Formula  System  Method  Remark  Hf Bader charge (ground state) [e]  Bader charge on core-ionised Hf, counting the hole's positive charge [e]
pristine (001) facet of m-HfO2  surface Hf atom (bonded to 5 O, and to 2 O of the adsorbate; 1.1 Å below the adsorbate-free surface's top heavy atom) beside reacted acetic acid (split into C2H3O (on Hf and O) and OH (on Hf)), 0.95 nm⁻² coverage  r²SCAN on r²SCAN+rVV10 geometries  the surface is metastable, as it has a lower form; other products may be lower  2.67  2.83